We ran rev-vdW-DF2 on Hf(CH₃NCH₂) adsorbed on the Hf/N-terminated HfN(100) surface (remark: the program warned about an electronic state) and found that its shortest Hf-N distance (adsorbate Hf, surface N) is 2.10 Å, its minimum Hf(ads)-Hf(surf) bond distance is 3.00 Å, its shortest C-Hf distance (adsorbate C, surface Hf) is 2.64 Å, its shortest N-Hf distance (adsorbate N, surface Hf) is 2.27 Å, its d_Hf–C of the adsorbed species is 2.28 Å and its maximum C–H bond distance in the adsorbate is 1.12 Å.
When θ-TaN(0001) with a full layer of NH in the next N sites and adsorbed HfCl₄ (coverage 1.12 per nm², intact) is calculated with rev-vdW-DF2 (remark: an idealized termination), the shortest adsorbate–surface Hf–N distance is 2.29 Å.